When an O atom (bonded to 1 In, 1 Ga and 1 Zn; 3.16 Å from the defect) at an O vacancy holding one H (charge +1; as H on metal; the missing O was bonded to 1 In and 2 Ga; nearest metals In at 2.0 Å, Ga at 2.7 Å, Ga at 2.9 Å, Zn at 3.2 Å and Zn at 3.3 Å) in reduced-density amorphous InGaZnO₄ (ρ = 4.75 g cm⁻³) is calculated with LAK on r²SCAN geometries (remark: such values missed their lab check; a learned potential made the glass; includes a lasting rearrangement of the glass), the C_Q(¹⁷O) is 4.26 MHz.